First-principles data

Task: estimate the DFT (r2SCAN) result for a Ga atom (neighbours O at 1.78, 1.80, 1.88 and 2.01 Å; nearest metal Ga at 2.80 Å; 2.1 Å from the defect) at an O vacancy (charge +1; the missing O was bonded to 3 Ga; nearest metals Ga at 2.1 Å, Ga at 2.5 Å, Ga at 2.6 Å, Zn at 2.7 Å and Ga at 3.5 Å) in amorphous In-Ga-Zn oxide (In:Ga:Zn = 1:3:2) (remark: a learned potential made the glass; this form is never the stable one in HSE06).
Answer: local s spin magnetization inside the PAW sphere 0.005 electrons, p-projected spin density integrated over the atomic PAW sphere 0.006 electrons and d-orbital spin population in the atom's PAW sphere 0.001 electrons

Q: What does DFT (r2SCAN) give for an O atom (neighbours Ga at 1.84 Å (which has 3 O), Ga at 1.86 Å (4 O), Zn at 2.05 Å (5 O); 2.75 Å from the defect) at an O vacancy holding one H (charge 0; as H on metal; the missing O was bonded to 2 Ga and 1 Zn; nearest metals Ga at 1.7 Å, Ga at 1.9 Å, Zn at 2.6 Å, Ga at 3.0 Å and Ga at 3.2 Å) in amorphous In-Ga-Zn-O (In:Ga:Zn = 1:2:1) (remark: a learned potential made the glass; it may ionize in a larger cell; this form is never the stable one in HSE06)?
A: The local s spin magnetization inside the PAW sphere is 0.004 electrons and the p-projected spin density integrated over the atomic PAW sphere is 0.049 electrons.

Q: What does LAK on r2SCAN geometries give for an O atom (neighbours Ga at 1.82 Å (which has 3 O), Zn at 1.97 Å (5 O), Zn at 2.04 Å (4 O); 2.98 Å from the defect) at an O vacancy holding one H (charge 0; as H on metal; the missing O was bonded to 1 Ga and 2 Zn; nearest metals Zn at 1.2 Å, Ga at 1.7 Å, Zn at 2.5 Å, Zn at 3.3 Å and Ga at 3.4 Å) in amorphous Ga-Zn mixed oxide with a molar Ga-to-Zn ratio of 1:2 (remark: a learned potential made the glass; it may ionize in a larger cell; this form is never the stable one in HSE06)?
A: The local s spin magnetization inside the PAW sphere is 0.006 electrons and the p-projected spin density integrated over the atomic PAW sphere is 0.062 electrons.

Q: What does DFT (r2SCAN) give for a Zn atom (neighbours O at 1.89, 1.94, 1.97 and 2.22 Å; nearest metal Zn at 2.92 Å; 6.52 Å from the defect) at an O vacancy holding one H (charge 0; as H on metal; the missing O was bonded to 2 Ga and 1 Zn; nearest metals Ga at 1.7 Å, Zn at 2.0 Å, Ga at 2.9 Å, Zn at 3.0 Å and Zn at 3.3 Å) in amorphous Ga-Zn mixed oxide with a molar Ga-to-Zn ratio of 1:5 (remark: a learned potential made the glass; it may ionize in a larger cell; this form is never the stable one in HSE06)?
A: The local s spin magnetization inside the PAW sphere is 0.004 electrons, the p-projected spin density integrated over the atomic PAW sphere is 0.002 electrons and the d-orbital spin population in the atom's PAW sphere is 0.001 electrons.

Task: estimate the HSE06 on r2SCAN geometries result for an H atom (neighbours Zn at 1.62 Å (which has 3 O), Zn at 1.81 Å (4 O), Zn at 1.90 Å (4 O); nearest O at 2.30 and 2.56 Å) at an O vacancy with one H 4.0 Å away (charge 0; as H on metal; the missing O was bonded to 4 Zn; the metals nearest to the vacant site are Zn at 1.7 Å, Zn at 1.9 Å, Zn at 2.0 Å, In at 2.5 Å and Zn at 3.2 Å) in amorphous In-Ga-Zn-O (In:Ga:Zn = 5:1:6) (remark: a learned potential made the glass; it may ionize in a larger cell; this form is never the stable one in HSE06).
Answer: local s spin magnetization inside the PAW sphere 0.005 electrons

Q: What does DFT (r2SCAN) give for a Zn atom (neighbours O at 1.91, 1.92 and 1.99 Å; nearest metal Zn at 2.74 Å; 2.15 Å from the defect) with the most spin in its sphere at an O vacancy with one H 4.3 Å away (charge 0; as H on metal; the missing O was bonded to 2 In and 2 Zn; the metals nearest to the vacant site are Zn at 1.9 Å, In at 2.1 Å, Zn at 2.2 Å, Zn at 2.6 Å and Zn at 3.2 Å) in amorphous In-Ga-Zn-O (In:Ga:Zn = 1:1:2) (remark: a learned potential made the glass; it may ionize in a larger cell; this form is never the stable one in HSE06)?
A: The local s spin magnetization inside the PAW sphere is 0.040 electrons, the p-projected spin density integrated over the atomic PAW sphere is 0.036 electrons and the d-orbital spin population in the atom's PAW sphere is 0.004 electrons.

Q: What does LAK on r2SCAN geometries give for an O atom (neighbours Ga at 1.79 Å (which has 4 O), In at 2.06 Å (4 O), In at 2.19 Å (6 O); 2.96 Å from the defect) at an O vacancy (charge +1; the missing O was bonded to 1 In and 2 Ga; nearest metals Ga at 2.0 Å, In at 2.0 Å, Ga at 2.5 Å, Ga at 3.0 Å and Ga at 3.4 Å) in amorphous In-Ga mixed oxide with a molar In-to-Ga ratio of 1:2 (remark: a learned potential made the glass; this form is never the stable one in HSE06)?
A: The local s spin magnetization inside the PAW sphere is 0.007 electrons and the p-projected spin density integrated over the atomic PAW sphere is 0.052 electrons.

Q: What does LAK on r2SCAN geometries give for an In atom (neighbours O at 2.08, 2.10, 2.23, 2.26 and 2.28 Å; nearest metal Zn at 3.03 Å; 6.22 Å from the defect) at an O vacancy holding one H (charge 0; as H on metal; the missing O was bonded to 1 Ga and 2 Zn; nearest metals Ga at 1.9 Å, Zn at 1.9 Å, Zn at 2.2 Å, Zn at 3.4 Å and Ga at 3.8 Å) in InGaZnO4 in the amorphous phase (remark: a learned potential made the glass; it may ionize in a larger cell; this form is never the stable one in HSE06)?
A: The local s spin magnetization inside the PAW sphere is 0.002 electrons, the p-projected spin density integrated over the atomic PAW sphere is 0.000 electrons and the d-orbital spin population in the atom's PAW sphere is 0.000 electrons.

Task: estimate the LAK on r2SCAN geometries result for a Ga atom (neighbours O at 1.84, 1.84, 1.92, 1.94 and 2.10 Å; nearest metal Ga at 2.91 Å; 4.92 Å from the defect) at an O vacancy holding one H (charge 0; as H on metal; the missing O was bonded to 3 Ga; nearest metals Ga at 1.9 Å, Ga at 2.1 Å, Ga at 2.3 Å, Ga at 3.1 Å and Ga at 3.1 Å) in Ga2O3 in the amorphous phase (remark: a learned potential made the glass; this form is never the stable one in HSE06).
Answer: local s spin magnetization inside the PAW sphere 0.008 electrons, p-projected spin density integrated over the atomic PAW sphere 0.007 electrons and d-orbital spin population in the atom's PAW sphere 0.002 electrons

Q: What does LAK on r2SCAN geometries give for an In atom (neighbours O at 2.11, 2.12, 2.13, 2.18, 2.19 and 2.36 Å; nearest metal Zn at 3.12 Å; 7.28 Å from the defect) at an O vacancy holding one H (charge 0; as H on metal; the missing O was bonded to 1 In, 1 Ga and 1 Zn; nearest metals Ga at 2.1 Å, Zn at 2.2 Å, In at 2.5 Å, Zn at 3.0 Å and Zn at 3.5 Å) in amorphous In-Ga-Zn-O (In:Ga:Zn = 4:2:3) (remark: a learned potential made the glass; it may ionize in a larger cell; this form is never the stable one in HSE06)?
A: The local s spin magnetization inside the PAW sphere is 0.002 electrons, the p-projected spin density integrated over the atomic PAW sphere is 0.001 electrons and the d-orbital spin population in the atom's PAW sphere is 0.000 electrons.

Q: What does LAK on r2SCAN geometries give for an O atom (neighbours Zn at 1.92 Å (which has 4 O), In at 2.08 Å (5 O), In at 2.26 Å (6 O); 2.75 Å from the defect) at an O vacancy with one H 2.6 Å away (charge 0; as H on metal; the missing O was bonded to 3 In; the metals nearest to the vacant site are In at 2.0 Å, In at 2.1 Å, In at 2.3 Å, Zn at 3.3 Å and Zn at 3.3 Å) in amorphous In-Zn mixed oxide with a molar In-to-Zn ratio of 5:1 (remark: a learned potential made the glass; it may ionize in a larger cell; this form is never the stable one in HSE06)?
A: The local s spin magnetization inside the PAW sphere is 0.006 electrons and the p-projected spin density integrated over the atomic PAW sphere is 0.059 electrons.

Q: What does HSE06 on r2SCAN geometries give for an O atom (neighbours Ga at 1.85 Å (which has 4 O), Ga at 1.93 Å (5 O), Ga at 1.99 Å (4 O); 2.76 Å from the defect) at an O vacancy holding one H (charge 0; as H on metal; the missing O was bonded to 3 Ga; nearest metals Ga at 1.8 Å, Ga at 2.1 Å, Ga at 2.1 Å, In at 3.2 Å and Ga at 3.4 Å) in amorphous In-Ga mixed oxide with a molar In-to-Ga ratio of 1:5 (remark: a learned potential made the glass; it may ionize in a larger cell; this form is never the stable one in HSE06)?
A: The local s spin magnetization inside the PAW sphere is 0.009 electrons and the p-projected spin density integrated over the atomic PAW sphere is 0.027 electrons.